Computed values

| crystal | space group | case | theory | remark | result |
|---|---|---|---|---|---|
| layered hexagonal (held flat) Al0.67Sc0.33N with Y on 8.33% of the cation sites | - | clamped to the wurtzite phase's (0001) plane at +1% biaxial strain, one quasi-random Al28Sc16Y4N48 cell | DFT-r2SCAN | not checked against measurements | cell parameter a 3.362 Å; c lattice parameter 4.542 Å |
| bulk ZnO (P63mc) in which antimony occupies 2.78% of the zinc positions (impurity density 1.2×10²¹ cm⁻³) | - | periodic array of neutral dopants, at the undoped r2SCAN lattice, site symmetry 3m, no spin-orbit coupling | HSE06 on r²SCAN geometries | this method missed its lab check; another form is close in energy, and other methods may prefer it | band-filling shift of the absorption edge for as many electrons in the rigid bands of the dopant-free host 1.320 eV; m*_opt (undoped host, rigid bands, same electron concentration) 0.447 m_e; bare plasma energy for the same number of electrons in the rigid bands of the undoped host 1.90 eV |
| clean TiN(100) slab | - | intact adsorbed SiH2Cl2, coverage 0.86 per nm² | r²SCAN on r²SCAN+rVV10 geometries | at best metastable, as a reacted form is lower | work function Φ of the adsorbate/substrate system 3.40 eV |
| aqueous [VOF2(H2O)3] | - | distorted octahedral, doublet | B3LYP-D4/C-PCM with no outer waters | - | O–H bond length for the most positively charged H 0.972 Å; zero-point vibrational energy (ZPVE) 211.2 kJ mol⁻¹; CN(V) 6 |
| the gas-phase dissociation InH2I⁻ → InHI + H⁻ | - | - | ωB97M-V//ωB97X-D3(BJ) | not checked against measurements | ΔE of dissociation at 0 K 3.35 eV |
| Pt2Al3 | P-3m1 | 0.2 at.% excess Al | PBEsol + transition-state theory with r²SCAN vibrations | the same calculation in r2SCAN missed its lab check on diffusion in compounds; a lower path may exist | diffusion activation energy Q of Pt in the c direction at 300 °C (net atomic transport, not tracer) 3.51 eV; base-10 logarithm of the net-transport diffusion coefficient of platinum along [001], as distinct from its tracer value, in cm²/s at 100 °C -49.1; base-10 logarithm of the net-transport diffusion coefficient of platinum along [001], as distinct from its tracer value, in cm²/s at 300 °C -32.5; base-10 logarithm of the net-transport diffusion coefficient of platinum along [001], as distinct from its tracer value, in cm²/s at 400 °C -27.9 |
| polar orthorhombic (Pca21) Hf0.5Zr0.5O2 with Ce on 6.25% of the cation sites | - | (111) film at -2% biaxial strain, one quasi-random Hf15Zr15Ce2O64 cell, uniform polarization reversal with the polar and spacer layers swapping roles | DFT-r2SCAN | the same calculation in r2SCAN+rVV10 missed its lab check; real films switch at far lower fields | intrinsic E_c from the steepest slope of the path (forward) 8.3 MV/cm; intrinsic coercive field from max. dE/dP along the path, backward switching 7.7 MV/cm |
| a-Si₃N₄ slab terminated by NH₂ (4.3 nm⁻²) and NH (4.3 nm⁻²) | - | pinacolborane adsorbed, 1.16 nm² cell | transition-state theory on HSE06-D3(BJ)//r²SCAN+rVV10 | not checked against measurements; one patch of a glass that a learned potential made; the slab has a lower form | Arrhenius activation energy for molecular desorption (250 °C) 0.91 eV; lg(k_des/s⁻¹), molecular desorption, T = 150 °C 7.5; lg(k_des/s⁻¹), molecular desorption, T = 250 °C 9.6; lg(k_des/s⁻¹), molecular desorption, T = 350 °C 11.0; lg(k_des/s⁻¹), molecular desorption, T = 450 °C 12.0 |
| MoO₂Cl₂ on Si-terminated tetragonal MoSi₂(112) with 12.1 preadsorbed O atoms per nm² | - | 1.24 nm² cell | optB88-vdW//rev-vdW-DF2 | the same calculation in rev-vdW-DF2 missed its lab check on clean surfaces; the surface itself rearranges; an adsorbed state may be short-lived; it may split as it lands; the layer has a lower arrangement that the search missed; may include a further rebuilding of the surface; it binds differently on the clean surface | weakening of adsorption relative to the clean surface (positive if weaker) 1.43 eV |
| the gas-phase ion-pair formation e⁻ + SnCl3(NCO) → SnCl3⁺ + NCO⁻ + e⁻ | - | - | B2GP-PLYP-D3(BJ)//ωB97X-D3(BJ) | not checked against measurements | 0 K thermochemical threshold energy 8.68 eV |
| am-Ga₂O₃ | - | Ga atom (bonded to 4 O at 1.78 to 1.87 Å), defect-free, quenched sample 4 | DFT-r2SCAN | such values missed their lab check; a learned potential made the glass | C_Q (e²qQ/h) of ⁷¹Ga -19.1 MHz; quadrupolar asymmetry parameter η_Q 0.37 |
| gas-phase reaction BMe2(SiMe3) → BMe2 + SiMe3 | - | - | a collision-limit estimate on PBE0-D3(BJ) | not checked against measurements | upper-bound log10 k(p→∞) at 200 °C, with k in s⁻¹ -18.4; upper-bound log10 k(p→∞) at 300 °C, with k in s⁻¹ -11.9; upper-bound log10 k(p→∞) at 400 °C, with k in s⁻¹ -7.4 |
| ScRh₃Si₇ | R-3c | r2SCAN structure | HSE06 + Boltzmann transport with a constant relaxation time | the same calculation in r2SCAN missed its lab check on Hall coefficients for a constant mean free path; the mean Hall coefficient's sign depends on the scattering that is assumed; so anisotropic that a polycrystal's value can lie far from the mean | ordinary Hall coefficient R_0 at 295 K in a weak field parallel to a (negative for electron-like carriers) 6.86 ×10⁻¹⁰ m³/C; normal Hall coefficient at 295 K in a weak magnetic field parallel to c (negative for n-type conduction) -5.59 ×10⁻¹⁰ m³/C; 295 K ordinary Hall coeff. (low field, avg. over directions, − for electrons, + for holes) 2.71 ×10⁻¹⁰ m³/C |
| isolated system of one neutral oxygen atom and one neutral copper atom | - | lowest electronic state found, head-on collision, by centre-of-mass energy | scalar-relativistic r²SCAN | not checked against measurements | distance of closest approach at 1000 eV 0.3861 Å; distance of closest approach at 3000 eV 0.2426 Å |
| one N atom replacing one O atom in amorphous In-Ga oxide (In:Ga atomic ratio 2:1) | - | charge +1, as N bonded to an O, with O bonded to Ga at 1.94 Å, In at 2.25 Å, In at 2.40 Å, and N bonded to Ga at 1.88 Å, In at 2.11 Å | DFT-r2SCAN | a learned potential made the glass | O–N bond distance 1.542 Å; highest harmonic vibrational frequency of the defect atoms (host fixed) 772 cm⁻¹; Bader charge q_Bader of that O -0.95 e; Bader charge q_Bader of that N -0.87 e |
| bulk ZnO (P63mc) in which hafnium occupies 2.78% of the zinc positions (impurity density 1.2×10²¹ cm⁻³) | - | periodic array of neutral dopants, at the undoped r2SCAN lattice, no spin-orbit coupling | DFT-r2SCAN | the same calculation in HSE06 missed its lab check | Fermi level with the valence band maximum set to zero 2.821 eV; blue shift of the absorption edge 1.802 eV; optical effective mass of the conduction electrons 0.572 m_e; bare free-carrier plasmon energy 2.38 eV |
| gaseous CoHCl | - | name: chlorohydridocobalt | ωB97M-V//ωB97X-D3(BJ) | - | Co 3d character of the excess-electron orbital in the relaxed anion 65 %; Co 4s character of the excess-electron orbital in the relaxed anion 33 %; root-mean-square orbital radius r_rms of the excess electron (relaxed anion) 1.3 Å |
| low-density non-crystalline InGaZnO₄ (mass density 5.53 g/cm³) | - | O atom (neighbours Ga at 1.80 Å (which has 4 O), Ga at 1.90 Å (4 O), Zn at 2.01 Å (5 O); 3.42 Å from the defect) at an O vacancy holding two H (charge 0; as two H on metals; the missing O was bonded to 4 In; nearest metals In at 2.1 Å, In at 2.3 Å, In at 2.3 Å, In at 2.5 Å and Zn at 3.5 Å) | HSE06 on r²SCAN geometries | such values missed their lab check; a learned potential made the glass; the structure isn't a minimum in HSE06 | ¹⁷O quadrupole coupling C_Q (eQV_zz/h) 5.31 MHz; quadrupolar asymmetry parameter η_Q 0.69 |
| gaseous Cu(acac)(N2) | - | name: (acetylacetonato)(dinitrogen)copper | r²SCAN-D4//ωB97X-D3(BJ) | not checked against measurements | adiabatic ionization potential 7.95 eV |
| Si3Ge (P-4m2) with Al on 6.25% of the Ge sites (7.5×10²⁰ cm⁻³) | - | ordered alloy, periodic array of neutral dopants, at the undoped r2SCAN lattice, no spin-orbit coupling | TASK on r²SCAN geometries | not checked against measurements | zone-folding-corrected Fermi velocity ratio v_F(doped)/v_F(undoped band) 0.98; retained spectral weight (unfolded band, Fermi surface) 93 %; Al contribution to the band at the Fermi level 2.9 %; fraction of the band on the replaced host atom prior to doping, at the Fermi surface 2.2 % |
| reconstructed hydroxylated (0001) surface of hexagonal La₂O₃ with 5.0 of its OH groups per nm² replaced by chlorine | - | reaction OH(surface) + HCl(g) → Cl(surface) + H2O(g), 1.20 nm² cell | r²SCAN+rVV10 | not checked against measurements; a rebuilt layer, which a real surface needn't reach | mean ΔE_rxn from zero up to this coverage -0.96 eV; average ΔE of reaction over the coverage range from 2.5 per nm² to the present coverage -0.81 eV |
| interstitial H in amorphous In-Ga-Sn-Zn oxide (In:Ga:Sn:Zn = 2:1:1:2) | - | charge +1, as a hydroxyl whose O is bonded to Zn at 2.13 Å, Sn at 2.17 Å, In at 2.21 Å, with the next O 1.69 Å from H | DFT-r2SCAN | a learned potential made the glass; this method's wavenumbers just missed their lab check | harmonic O-H stretching frequency 3193 cm⁻¹; O–H bond distance 0.992 Å; Bader charge of H 0.61 e |
| sapphire (Al₂O₃) | - | interstitial H atom adjacent to substitutional Mg on the Al site (Hᵢ–Mg_{Al}), charge -1, spin 1/2, about C3 symmetry, nucleus: O with 4 Al at 1.88 to 1.99 Å and 1 H at 2.03 Å, 2.03 Å from the atom with the most spin, mean of 3 alike | DFT-HSE06 | this charge is never the stable one | PAW-sphere p spin population of the atom 0.045 electrons |
| gas-phase dissociative electron attachment e⁻ + Ti(iPr)Cl3 → Ti(iPr)Cl2 + Cl⁻ | - | - | PBE0-D3(BJ)//ωB97X-D3(BJ) | not checked against measurements | 0 K thermochemical threshold energy 0.70 eV |
| Ru | P6₃/mmc | kink in the densely packed steps, which alternate between type A and type B, on the (0001) facet, unreconstructed, from the vicinal (-1 4 -3 25) surface with kinks 9.4 Å apart and terraces 8.3 Å wide, mean of the A and B steps, mean over the Ru atoms with 9 neighbours within 3.15 Å | DFT-PBEsol | - | displacement Δz from the ideal bulk site along the outward normal of the vicinal surface -0.08 Å; average relative bond-length change Δd/d_bulk -1.4 %; centre of gravity of the occupied d states referenced to the Fermi energy -2.84 eV |
| hexagonal GaN | - | substitutional Pt on the Ga site (Pt_{Ga}), neutral, 3 unpaired electrons | r²SCAN + T-matrix | not checked against measurements; leaves out scattering by the defect's spin or reorientation | phonon-scattering resonance frequency f_res 2.1 THz |
| dissociative (e,2e) ionization of gas-phase In(PH₃) to In⁺ and neutral PH₃ | - | - | ωB97M-V//ωB97X-D3(BJ) | not checked against measurements | 0 K thermochemical threshold energy 5.77 eV |
| Si-H oxidation of Si(OH)₃-H by H₂O₂(aq) | - | 3 further explicit waters, etchant at 1 mol/L, multistep oxidation | LC-ωPBE-D3(BJ)/SMD//B3LYP-D4 | this method missed its lab check | complexation free energy at 25 °C (reactant complex minus separated reactants) 21.2 kJ mol⁻¹; Gibbs free energy of the first transition state (Si-O bond formation and H transfer) relative to the separated reactants at 25 °C 78.8 kJ mol⁻¹; Gibbs free energy of the intermediate (adduct) relative to the separated reactants at 25 °C 75.5 kJ mol⁻¹; relative Gibbs energy of TS2 at 25 °C (forming H-O, breaking Si-H and O-O, transferring H, separated reactants = 0) 145.6 kJ mol⁻¹; free energy of the product complex with respect to the isolated reactants at 25 °C -434.2 kJ mol⁻¹ |
| 4H-SiC | - | substitutional Co on the Si site (Co_{Si}), on the hexagonal site of Si, net spin 1 μB at charge 0 and 2 μB at charge -1, in a metastable form at charge -1 | DFT-HSE06 | such values missed their lab check | full width at half maximum of the emission band at 0 K for electron capture at charge 0 0.39 eV; full width at half maximum of the emission band at 0 K for hole capture at charge -1 0.36 eV |
| anatase TiO2 with 1 Nd for Ti and 1 F for O in 8 formula units | - | lowest arrangement found, stress-free, space group Cm, the ideal anatase cell's axes a ≤ b, single domain at 0 K and fixed strain | DFT-PBEsol | the same calculation in r2SCAN+rVV10 missed its lab check; a very soft mode makes the permittivity uncertain along one axis; functionals disagree over twofold along one direction; the cell is polar, so this may be a frozen ferroelectric's response | mean static relative permittivity 185; static dielectric constant ε_0 in the a direction 39.7; ε_b(0) 488; static dielectric constant along c 26.4 |
| gas-phase reaction MoO(OMe)4 → MoO(OMe)3 + OMe | - | - | a collision-limit estimate on ωB97M(2)//PBE0-D3(BJ) | not checked against measurements | upper-bound log10 k(p→∞) at 200 °C, with k in s⁻¹ -11.0; upper-bound log10 k(p→∞) at 300 °C, with k in s⁻¹ -5.5; upper-bound log10 k(p→∞) at 400 °C, with k in s⁻¹ -1.8 |
| rhombohedral GeTe | - | substitutional Co on the Ge site (Co_{Ge}) | r²SCAN+rVV10 | - | QTAIM charge of the Co atom with the defect in the 0 charge state 0.61 e; QTAIM charge of the Co atom with the defect in the -1 charge state 0.39 e; QTAIM charge of the Co atom with the defect in the -3 charge state -0.18 e |